formula & space group & system & functional & remark & result & experimental value \\
\hline
Fe3Ni3Si2 & Pmmm & - & DFT (PBE) & - & longest distance from Fe to its first shell of neighbours 2.563 Å & - \\
CaZnO2 & R3m & - & DFT (PBEsol) & - & formation energy -2.1 eV/atom & - \\
AlInN2 & R-3m & +1.5% uniaxial strain along [0001] & GW (G0W0 from PBEsol) & - & calculated band gap 3.0 eV & Al0.5In0.5N (alloy, wurtzite, P63mc): optical gap = 2.56 eV (film, sputtered on sapphire, degenerate n-type 10^20-10^21 cm-3, Burstein-Moss shifted) \\
Ta4Al3Ru intermetallic & Im-3m & - & PET-OMat-S (machine-learned potential) & doubtful: the cell is unstable against strain in DFT & elastic constant C11 54.12 GPa; elastic constant C12 230.4 GPa; elastic constant C44 24.92 GPa & - \\